DFT results

compound	symmetry	method	valence spin splitting [meV]	conduction spin splitting [meV]
AgBi2VO6	R3	r2SCAN+SOC	50	190